| formula | space group | case | method | remark | result |
|---|---|---|---|---|---|
| BaCuAs | P63/mmc | r2SCAN structure | GGA-PBEsol | without dispersion, so weakly bound layers or chains may lie too far apart; it has a gap, or nearly one, in some functional, so may be no metal | Sharvin conductance per unit area through the (0001) plane 0.0432 ×10¹⁵ S/m²; Sharvin conductance per unit area through the (10-10) plane 0.0719 ×10¹⁵ S/m²; Sharvin conductance per unit area through the (11-20) plane 0.0720 ×10¹⁵ S/m²; Sharvin conductance per unit area through the (10-11) plane 0.0692 ×10¹⁵ S/m² |
| wurtzite GaN with Y on 16.7% of the cation sites | - | stress-free, one quasi-random Ga40Y8N48 cell, single domain | r²SCAN+rVV10 | not checked against measurements | e$_{33}$ 1.36 C/m²; e$_{31}$ -0.59 C/m²; e$_{15}$ -0.36 C/m²; piezoelectric stress constant e$_{31}$,f of a clamped thin film -1.14 C/m² |
| hcp Ti(0001) / Si-terminated fluorite CoSi2(111) junction | - | lower crystal first, 12:7 ratio of surface cells, max. strain 1.1%, 11° between close-packed directions of adjacent crystals | GGA-PBEsol | the same calculation in r2SCAN missed its lab check; an idealized interface | work of adhesion between the lower Ti and the upper CoSi$_{2}$ 4.10 J m-2 |
| amorphous HfSiO4 | - | one H2O molecule | transition-state theory on r²SCAN on r²SCAN+rVV10 geometries | not checked against measurements; a learned potential made the glass; for the intact gas, which may also react with the glass; uncertain by an order of magnitude or more; a real film may be far more permeable; in some cells a lower path may be missing, or the barrier is only a lower bound for its path, or the gas only turns or shifts at the saddle, or one of the path's saddles is unconfirmed, so the barrier may be too low | 5-cell median of log₁₀ permeability at 200 °C in the dilute limit, with permeability in mol·m/(m²·s·Pa) -22.6; 5-cell median of log₁₀ permeability at 400 °C in the dilute limit, with permeability in mol·m/(m²·s·Pa) -20.6; 5-cell median of log₁₀ permeability at 900 °C in the dilute limit, with permeability in mol·m/(m²·s·Pa) -18.4 |
| the gas-phase dissociative ionization e⁻ + HfCl3(NSi2H6) → HfCl3 + NSi2H6⁺ (rearranged) + 2 e⁻ | - | - | PBE0-D3(BJ)//ωB97X-D3(BJ) | not checked against measurements | 0 K thermochemical threshold energy 10.77 eV |
| amorphous InGaZnO_x (In/Ga/Zn molar ratio 1/3/2) | - | O atom (bonded to 1 In, 1 Ga and 2 Zn; 3.06 Å from the defect) at interstitial H (charge -1; as H on metal; nearest metals Zn at 1.6 Å, Ga at 1.8 Å, Zn at 2.8 Å, Zn at 2.9 Å and Ga at 2.9 Å) | HSE06 on r²SCAN geometries | such values missed their lab check; a learned potential made the glass; usually not the lowest form at this charge | ¹⁷O NMR quadrupolar coupling parameter C_Q -1.52 MHz |
| the reaction Ir(MeCp)(chd)(g) → Ir(s) + chd(g) + cyclo[C(CH2)CHCHCHCH](g) + 1/2 H2(g) | - | chd: 1,3-cyclohexadiene | CCSD(T) with measured sublimation enthalpies | - | ΔH_298K for the reaction 1.29 eV |
| zinc blende Al0.75Sc0.25N with P on 8.33% of the anion sites | - | stress-free, Al$_{36}$Sc$_{12}$P$_{4}$N$_{44}$ SQS supercell, one configuration | r²SCAN | not checked against measurements | lattice parameter a 4.579 angstrom |
| chlorinated m-HfO$_{2}$(-111) with Cl coverages of 2.3 nm⁻² terminal and 6.9 nm⁻² bridging | - | etch step *HfCl3 + *O + HF(g) + H2O(g) → *HfCl3-F + *O-H + H2O(g) (HF splitting its H-F bond over HfCl3 and O, with H2O as the proton's relay), A = 1.31 nm² per surface cell | r²SCAN+rVV10 | not checked against measurements; includes the strain of a crowded layer | overall reaction energy, separated reactants to separated products 0.29 eV; reaction energy from the separated reactants to the separated products, at the best site found -0.54 eV |
| pair of neutral He and O atoms in vacuum | - | lowest electronic state obtained, classical binary collision, repulsive part of the potential only, helium on oxygen at rest, incident energy in the lab frame | scalar-relativistic r²SCAN | not checked against measurements | nuclear stopping power per unit atomic number density at 125 eV 21.8 eV Å²; nuclear stopping power per unit atomic number density at 375 eV 30.9 eV Å²; nuclear stopping power per unit atomic number density at 1250 eV 33.2 eV Å²; nuclear stopping power per unit atomic number density at 3751 eV 25.6 eV Å² |
| yttrium-doped tetragonal ZrO$_{2}$ (space group P42/nmc) with Y on 6.25% of its cation sites and compensating vacancies on 1.56% of its O sites | - | lattice-matched to the polar phase's (111) plane under +1% biaxial strain, own minimum-energy orientation, cation disorder from a single Zr$_{30}$Y$_{2}$O$_{63}$ SQS | r²SCAN+rVV10 | - | mean Born charge of yttrium 3.99 e; mean Born charge of zirconium 5.39 e; mean Born charge of oxygen -2.69 e |
| D019 Ni$_{3}$Sn | - | Fuchs–Sondheimer p = 0, no grain-boundary scattering, averaged over orientations | RPBE + a Boltzmann size-effect model | not checked against measurements; its bulk resistivity comes from a calculation that missed its lab check | resistivity of a 5 nm wide square wire at 295 K 51.1 uOhm cm; resistivity of a 10 nm wide square wire at 295 K 33.3 uOhm cm; resistivity of a 20 nm wide square wire at 295 K 24.3 uOhm cm; resistivity of a 50 nm wide square wire at 295 K 18.9 uOhm cm |
| oxygen vacancy in amorphous In–Ga–Zn–O (In:Ga:Zn = 2:1:2) | - | mean value over the sites | HSE | a learned potential made the glass; not checked against measurements | minimum activation energy for a single vacancy jump, charge state +2 0.60 eV |
| pair of neutral Kr and Ir atoms in vacuum | - | head-on impact, CM-frame energies, lowest electronic state obtained | scalar-relativistic Hartree-Fock | not checked against measurements | internuclear separation at closest approach for E = 300 eV 0.945 angstrom; internuclear separation at closest approach for E = 1000 eV 0.697 angstrom; internuclear separation at closest approach for E = 3000 eV 0.513 angstrom |
| the reaction SiH3OC(CH3)(CHC(CH3)(O))* → acac* + SiH3* on Ni/Si-terminated NiSi(111) | - | acac: acetylacetonate | r²SCAN+rVV10//rev-vdW-DF2 | the same calculation in rev-vdW-DF2 missed its lab check | transition-state level on the energy profile, with the gas-phase reactant as zero -2.13 eV |
| CHOH dissociation into CH and OH on the Al-terminated (110) surface of γ-TiAl | - | - | harmonic transition-state theory on RPBE//rev-vdW-DF2 | - | log10 k$_{f}$(200 °C) in s⁻¹ 12.8; log10 k$_{f}$(300 °C) in s⁻¹ 12.8; log10 k$_{f}$(400 °C) in s⁻¹ 12.9; lg(k$_{rev}$/s⁻¹) at 300 °C, site-normalised, unit coverages -5.8 |